At the r2SCAN level, In3Al in P6_3/mmc shows a formation energy of 0.2 eV atom⁻¹.